{"formula": "CuAu-I GaAlAs2", "case": "antisite As on the Al sublattice", "xc": "r²SCAN with HSE06 band edges", "transition level above valence band (+2/+1) [eV]": 0.50, "transition level below conduction band (+2/+1) [eV]": 1.34, "transition level above valence band (+1/0) [eV]": 0.96, "transition level below conduction band (+1/0) [eV]": 0.89}